DFT results

* amorphous HfSiO4, reaction Hf-O + HBr → Hf-Br + H-O of one molecule with one Hf-O bond, at one 2.11 Å bond picked as typical, with the attacked Hf bonded to 6 O, and the leaving O to 1 Si and 2 Hf at angles of 92° and 135° to the bond: rev-vdW-DF2 on r2SCAN+rVV10 geometries (remark: not checked against measurements; a learned potential made the glass; the search is unsure in glasses with a metal) energy of the unreacted molecule adjacent to the bond vs. the isolated molecule and guest-free glass 1.60 eV